## ZrS in P63/mmc
PET-OMat-S (machine-learned potential) results
θ_D from elastic constants: 538.1 K

## Cu2ZnGeSTe3 in Amm2, orthorhombic, at p = 1.5 GPa
SOGGA11 results
remark: doubtful: it relaxed to a cell whose proportions differ from the given one's by over 8%
cell volume per atom: 24.0 Å^3/atom

## FePd2Al3 in P4/mmm
GGA-PBEsol results
lowest q = 0 optical phonon frequency ν_opt (minus sign if imaginary): 90.52 cm-1

## NaAlTe2 in I-42d
r²SCAN results
cell volume per atom: 33.8 Å^3/atom

## Sb4Ta2O11 in P-1, triclinic
SevenNet-0 (machine-learned potential) results
K_0: 42 GPa

## TiSe2 in R-3m, rhombohedral
MS-PBEl results
average DOS within approximately ±0.2 eV of the Fermi level: 0.214 states/eV per atom
mean Fermi speed: 3.676 10⁵ m/s

## Yb2FeH6 in Fm-3m
GGA-PBEsol results
electron band mass: 0.97 m0

## BaCaMg4As4 in Cmmm, orthorhombic
SCAN results
formation enthalpy: -0.96 eV/atom

## ReMo3O12 in Im-3m, cubic
GGA-PBEsol results
K_0: 233 GPa

## InB3P3As in Cm, monoclinic, at p = 4 GPa
r²SCAN results
cell volume per atom: 14.9 Å^3/atom

## TiSnTaS6 in P3m1, -0.5% uniaxial strain along [11-20]
r2SCAN+D3(BJ) results
average DOS within approximately ±0.2 eV of the Fermi level: 0.296 states/eV per atom
ΔE vs. the undeformed cell: 0.233 meV atom⁻¹
uniaxial stress (tension positive): -0.735 GPa

## ordered Zr0.5Ti1.5B in P-1, triclinic, (100)-plane biaxial strain: +1.5%, cell clamped out of plane
GGA-PBEsol results
average DOS within approximately ±0.4 eV of the Fermi level: 0.799 states/eV per atom
ΔE vs. the undeformed cell: 6.772 meV atom⁻¹
mean in-plane normal stress in the tension-positive convention: 5.103 GPa